First-principles data

According to r2SCAN, Sc2MgPt4Ga (P4/mmm) has a nearest neighbours (Pt–Ga) of 2.77 Å, a nearest neighbours (Sc–Pt) of 2.77 Å and a nearest neighbours (Mg–Pt) of 2.78 Å. At the r²SCAN+rVV10 level, Ba₆IrBi₂ (P2₁/c, No. 14) shows a nearest neighbours (Ba–Ir) of 2.97 Å and a nearest neighbours (Ba–Bi) of 3.54 Å. At the r²SCAN+U level, Mn₃Nb(PO₄)₆ (R3, No. 146) shows a nearest neighbours (P–O) of 1.52 Å, a nearest neighbours (Mn–O) of 1.86 Å and a nearest neighbours (Nb–O) of 1.94 Å. At the r2SCAN level, Na₂Ra₄W₂O₁₁ (Amm2, No. 38) shows a nearest neighbours (W–O) of 1.80 Å, a nearest neighbours (Na–O) of 2.21 Å and a nearest neighbours (Ra–O) of 2.77 Å. According to r2SCAN, Ir₂MoAl (P4/mmm, No. 123) has a nearest neighbours (Ir–Al) of 2.58 Å and a nearest neighbours (Ir–Mo) of 2.75 Å. At the r2SCAN level, Fe₂CoGaC (C2/m, No. 12) shows a nearest neighbours (Co–C) of 1.89 Å, a nearest neighbours (Fe–C) of 1.91 Å and a nearest neighbours (Co–Ga) of 2.61 Å. At the r2SCAN level, RhIrCuGe (F4̄3m, No. 216) shows a nearest neighbours (Ir–Cu) of 2.58 Å, a nearest neighbours (Rh–Cu) of 2.58 Å and a nearest neighbours (Rh–Ge) of 2.58 Å. According to r²SCAN+rVV10, C15H12N2O (P-1) has a nearest neighbours (C–H) of 1.08 Å, a nearest neighbours (C–N) of 1.30 Å, a nearest neighbours (C–O) of 1.35 Å and a nearest neighbours (C–C) of 1.38 Å. According to r²SCAN+U, CaCo(SeO₄)₂ (R3̄, No. 148) has a nearest neighbours (Se–O) of 1.65 Å, a nearest neighbours (Co–O) of 2.10 Å and a nearest neighbours (Ca–O) of 2.79 Å. According to r²SCAN+rVV10, Cs₃La₃HfS₈ (R3̄m, No. 166) has a nearest neighbours (Hf–S) of 2.60 Å, a nearest neighbours (La–S) of 2.86 Å and a nearest neighbours (Cs–S) of 3.48 Å. According to r2SCAN, Hf₄MoPd₃ (P4/mmm, No. 123) has a nearest neighbours (Hf–Mo) of 2.82 Å and a nearest neighbours (Hf–Pd) of 2.86 Å. According to r2SCAN, La₂MgZn (P4/mmm, No. 123) has a nearest neighbours (La–Zn) of 3.23 Å and a nearest neighbours (La–Mg) of 3.48 Å. At the r2SCAN level, CaPt2AlSn (P4/nmm) shows a nearest neighbours (Pt–Al) of 2.53 Å, a nearest neighbours (Pt–Sn) of 2.66 Å and a nearest neighbours (Ca–Pt) of 3.26 Å. According to r2SCAN, GdInF₆ (Fm3̄m, No. 225) has a nearest neighbours (In–F) of 2.07 Å and a nearest neighbours (Gd–F) of 2.22 Å. At the r2SCAN level, V₃Rh₂Pt (P4/mmm, No. 123) shows a nearest neighbours (V–Rh) of 2.64 Å and a nearest neighbours (Pt–Pt) of 2.72 Å. At the r2SCAN level, K₇(P₆O₁₈)(NO₃)·H₂O (P1, No. 1) shows a nearest neighbours (H–O) of 0.97 Å, a nearest neighbours (N–O) of 1.24 Å, a nearest neighbours (P–O) of 1.48 Å and a nearest neighbours (K–O) of 2.64 Å. According to r2SCAN, Mg₂Cu₂Zn (Immm, No. 71) has a nearest neighbours (Cu–Cu) of 2.41 Å, a nearest neighbours (Cu–Zn) of 2.42 Å and a nearest neighbours (Mg–Cu) of 2.71 Å. According to r2SCAN, LuRe2 (P63/mmc) has a nearest neighbours (Re–Re) of 2.60 Å and a nearest neighbours (Lu–Re) of 3.10 Å. At the r²SCAN+U+rVV10 level, V₂(OH)₂BrCl (P3m1, No. 156) shows a nearest neighbours (O–H) of 0.97 Å, a nearest neighbours (V–O) of 2.18 Å, a nearest neighbours (V–Cl) of 2.51 Å and a nearest neighbours (V–Br) of 2.63 Å. According to r2SCAN, Na3IrO4 (Cmmm) has a nearest neighbours (Ir–O) of 1.90 Å and a nearest neighbours (Na–O) of 2.29 Å. According to r²SCAN+rVV10, C₄H₁₂N₂NiO₆S₂ (P2₁/c, No. 14) has a nearest neighbours (N–H) of 1.02 Å, a nearest neighbours (H–C) of 1.09 Å, a nearest neighbours (O–S) of 1.46 Å and a nearest neighbours (N–Ni) of 2.05 Å. At the r²SCAN+rVV10 level, C₆H₁₂N₄O₆ (P2₁/c, No. 14) shows a nearest neighbours (H–N) of 1.01 Å, a nearest neighbours (H–O) of 1.05 Å, a nearest neighbours (C–H) of 1.08 Å and a nearest neighbours (C–O) of 1.23 Å. According to r²SCAN+rVV10, Fr₂CrS₂ (Ibam, No. 72) has a nearest neighbours (Cr–S) of 2.40 Å and a nearest neighbours (Fr–S) of 3.56 Å. According to r²SCAN+U+rVV10, CsCdVCl₆ (C2, No. 5) has a nearest neighbours (V–Cl) of 2.39 Å, a nearest neighbours (Cd–Cl) of 2.61 Å and a nearest neighbours (Cs–Cl) of 3.41 Å. At the r²SCAN+rVV10 level, BaSr₃Cu₄ (P3m1, No. 156) shows a nearest neighbours (Cu–Cu) of 2.48 Å, a nearest neighbours (Sr–Cu) of 3.17 Å and a nearest neighbours (Ba–Cu) of 3.28 Å. According to r2SCAN, TiFe₂Pt₉ (P4/mmm, No. 123) has a nearest neighbours (Fe–Pt) of 2.72 Å, a nearest neighbours (Pt–Pt) of 2.75 Å and a nearest neighbours (Ti–Pt) of 2.75 Å. According to r2SCAN, Y₄NiCu₃ (Pmm2, No. 25) has a nearest neighbours (Cu–Cu) of 2.63 Å, a nearest neighbours (Ni–Cu) of 2.64 Å, a nearest neighbours (Y–Ni) of 2.80 Å and a nearest neighbours (Y–Cu) of 2.82 Å. According to r²SCAN+rVV10, C22H14BrN3 (Cc) has a nearest neighbours (H–N) of 1.01 Å, a nearest neighbours (C–H) of 1.08 Å, a nearest neighbours (C–N) of 1.16 Å, a nearest neighbours (C–C) of 1.39 Å and a nearest neighbours (C–Br) of 1.90 Å. At the r²SCAN+rVV10 level, NaInBr₄ (P2₁2₁2₁, No. 19) shows a nearest neighbours (In–Br) of 2.52 Å and a nearest neighbours (Na–Br) of 2.93 Å. At the r2SCAN level, Y₄C₂TeS (P6̄m2, No. 187) shows a nearest neighbours (Y–C) of 2.54 Å, a nearest neighbours (Y–S) of 2.87 Å and a nearest neighbours (Y–Te) of 3.11 Å. According to r²SCAN+rVV10, K₃La₂ThS₆ (C2/m, No. 12) has a nearest neighbours (Th–S) of 2.81 Å, a nearest neighbours (La–S) of 2.89 Å and a nearest neighbours (K–S) of 3.17 Å. At the r²SCAN+rVV10 level, Y₃As₂Te (P3̄m1, No. 164) shows a nearest neighbours (Y–As) of 2.83 Å and a nearest neighbours (Y–Te) of 3.14 Å.